Calculated properties

We ran r2SCAN+U on CsNiO₂ (P622) and found that its largest atomic moment is 0.82 μB, its magnetisation is 0.00 T and its lead of parallel spins over the best other order is -4 meV per magnetic atom.